{"compound": "beta-N₄Si₃", "space_group": "No. 176", "system": "Oᵢ–V_Si, charge +3, spin 1/2, about C1 symmetry, nucleus: Si with 4 N at 1.71 to 1.77 Å, 2.68 Å from the atom with the most spin", "method": "HSE06", "remark": "the isotropic part lacks core polarization", "isotropic part of the ²⁹Si hyperfine tensor [MHz]": -35.2, "b(²⁹Si) (A∥ = a + 2b) [MHz]": -3.87}
{"compound": "gas-phase reaction Si(tBu)(NMe2)3 → Si(NMe2)3 + tBu", "method": "a collision-limit estimate on ωB97M(2)//PBE0-D3(BJ)", "remark": "not checked against measurements", "log10(k∞,max/s⁻¹) at 200 °C": -16.0, "log10(k∞,max/s⁻¹) at 300 °C": -9.5, "log10(k∞,max/s⁻¹) at 400 °C": -5.0}
{"compound": "interstitial Si in amorphous Ti₃₇Al₂₇C₃₆", "system": "initial guess: largest voids, structure relaxed, mean across sites", "method": "r²SCAN", "remark": "a learned potential made the glass", "Si magmom at the transition state of the easiest hop [μB]": 0.0, "distance from Si to its nearest atom at the easiest hop's saddle [Å]": 2.31}
{"compound": "hydroxylated monoclinic HfO2(001), with 7.6 bridging OH per nm²", "system": "N atom (in C9H24HfN3; bonded to 2 C and Hf, and to Hf of the surface) of the adsorbed product of the step O-H* + Hf(NEtMe)4 → O-Hf(NEtMe)3* + HNEtMe, coverage 0.95 per nm²", "method": "r²SCAN ΔSCF on r²SCAN+rVV10 geometries", "remark": "its lab check passed, but had no case like this; the product may have lower forms", "BE(N 1s) relative to E_vac of the surface prior to adsorption (single-line experimental calibration) [eV]": 402.74}
{"compound": "single Ir adatom on 2 ML pseudomorphic Pt/Ir(111)", "method": "r²SCAN+rVV10", "remark": "functionals disagree on its spin; the added element's arrangement is assumed", "nearest-neighbor Pt distance at the lowest-energy site [Å]": 2.50, "perpendicular height over the clean surface's highest atom, in the most favorable site [Å]": 1.94, "net atomic charge from Bader analysis at the most stable site [e]": 0.17, "adatom local spin magnetic moment, magnitude, by Hirshfeld analysis at the energetically most favorable site [μB]": 1.70, "ΔE(hcp − fcc) [eV]": 0.103}
{"compound": "interstitial O in amorphous In-Ga-Zn oxide (In:Ga:Zn = 5:1:3)", "system": "charge -1, with O bonded to Ga at 1.94 Å, In at 2.24 Å, In at 2.53 Å", "method": "r²SCAN", "remark": "a learned potential made the glass", "Bader charge of that O [e]": -0.95}
{"compound": "diamond cubic Si", "space_group": "Fd-3m", "system": "As on Si's site next to interstitial C, in its lowest form at each charge", "method": "DD-r²SCAN", "lowest diagonal component of the elastic dipole tensor in its principal axes, for charge state +1 and a Fermi level at the valence band edge (positive if it swells the crystal) [eV]": -4.1, "intermediate principal value of the force dipole tensor (elastic dipole, positive for dilation of the crystal) in the +1 charge state, EF at the valence band top [eV]": 5.8, "highest elastic dipole principal value for the defect with charge +1, Fermi level at the top of the valence band (expansion positive) [eV]": 16.9}
{"compound": "polar Pca2_1 Hf₀.₅Zr₀.₅O₂(001) slab between the (110) faces of two tungsten electrodes shorted together", "system": "8 cation planes thick, ordered alloy, bcc W strained to fit the film, abrupt single-domain model, polarization counted from cubic fluorite, with 1/2 O removed and 1/2 N added for each outermost cation at its top interface, polarized toward the top interface", "method": "TASK on r²SCAN+rVV10 geometries", "remark": "not checked against measurements", "E⊥ in the film (normal to the film plane, negative if opposing P) [MV/cm]": -1.7}
{"compound": "AlCaPd", "space_group": "No. 57", "system": "DFT-r2SCAN optimised structure, c0 < a0 < b0", "method": "r²SCAN + Boltzmann transport with a constant mean free path", "remark": "not checked against measurements", "[ρ(B) − ρ(0)]/ρ(0) (orbital, B ⊥ J, mean of three axes, Bλ = 100 T nm) [%]": 1.9, "[ρ(B) − ρ(0)]/ρ(0) (orbital, B ⊥ J, mean of three axes, Bλ = 1000 T nm) [%]": 53, "longitudinal orbital magnetoresistance Δρ/ρ at Bℓ = 100 T nm, averaged over three axes [%]": 0.63, "longitudinal orbital magnetoresistance Δρ/ρ at Bℓ = 1000 T nm, averaged over three axes [%]": 12}
{"compound": "H₂ adsorbed on (CH₃)₃CN-precovered Mo(110) with 2.9 (CH₃)₃CN per nm²", "system": "slab area 1.75 × 10⁻¹⁴ cm² per cell", "method": "rev-vdW-DF2", "remark": "an adsorbed state may be short-lived; it may split as it lands", "shortest H–Mo bond length between adsorbate and surface [Å]": 1.88, "H–H bond length in the adsorbate [Å]": 0.89}
{"compound": "Ge₂LaRh", "space_group": "No. 63", "system": "DFT-r2SCAN optimised structure, c0 < a0 < b0", "method": "PBEsol + Boltzmann transport with a constant mean free path", "remark": "not checked against measurements", "[ρ(B) − ρ(0)]/ρ(0) (orbital, B ⊥ J, mean of three axes, Bλ = 100 T nm) [%]": 2.2, "[ρ(B) − ρ(0)]/ρ(0) (orbital, B ⊥ J, mean of three axes, Bλ = 1000 T nm) [%]": 47, "longitudinal orbital magnetoresistance Δρ/ρ at Bℓ = 100 T nm, averaged over three axes [%]": 0.95, "longitudinal orbital magnetoresistance Δρ/ρ at Bℓ = 1000 T nm, averaged over three axes [%]": 21}
{"compound": "Ga-Zn-O in the amorphous phase (Ga:Zn at. ratio 1:1)", "system": "Zn atom (neighbours O at 1.87, 1.96, 2.01 and 2.07 Å; nearest metal Ga at 2.76 Å; 3.25 Å from the defect) at interstitial H (charge 0; as H on metal; nearest metals Zn at 1.8 Å, Zn at 1.9 Å, Zn at 3.0 Å, Ga at 3.2 Å and Zn at 3.3 Å)", "method": "HSE06 on r²SCAN geometries", "remark": "a learned potential made the glass; the structure isn't a minimum in HSE06; the isotropic part lacks core polarization; this form is never the stable one in HSE06", "isotropic HFCC of ⁶⁷Zn [MHz]": -4.1, "smallest-magnitude principal value of the ⁶⁷Zn hyperfine tensor [MHz]": -3.4, "intermediate-magnitude principal component of the zinc-67 hyperfine interaction [MHz]": -4.0, "principal ⁶⁷Zn HFCC (largest in magnitude) [MHz]": -5.0}